DFT results

1. CaPdAgGe2 in I-4m2, no. 119: r²SCAN PDOS(E_F) of calcium 3d orbitals per eV per atom of Ca 0.37, PDOS(E_F) of palladium 4d orbitals per eV per atom of Pd 0.37, PDOS(E_F) of silver 4d orbitals per eV per atom of Ag 0.11, PDOS(E_F) of germanium 4s orbitals per eV per atom of Ge 0.050, PDOS(E_F) of germanium 4p orbitals per eV per atom of Ge 0.50
2. Zr2Ti4C3S3 in C2/c, no. 15: r²SCAN PDOS(E_F) of zirconium 4d orbitals per eV per atom of Zr 0.29, PDOS(E_F) of titanium 3d orbitals per eV per atom of Ti 0.48, PDOS(E_F) of carbon 2p orbitals per eV per atom of C 0.025, PDOS(E_F) of sulfur 3p orbitals per eV per atom of S 0.028